Computed values

* rock-salt Al₀.₆₇Sc₀.₃₃N doped with 33.3 at.% Ga (cation basis), zero pressure, one Sc₁₆Al₁₆Ga₁₆N₄₈ SQS: r²SCAN+rVV10 V per cation 19.39 Å3
* silicon-doped ZrO₂ in the polar Pca2_1 phase, Si on 6.25% of cation sites, (111) layer, +1% biaxial strain, one quasi-random Zr₃₀Si₂O₆₄ structure, lowest polarization-inversion path found with no constraint on the path, 32 formula units: r²SCAN+rVV10 (remark: the polar phase is strongly distorted) V/N_cation at the transition state 34.03 Å3, calculated bandgap (at the transition state) 4.44 eV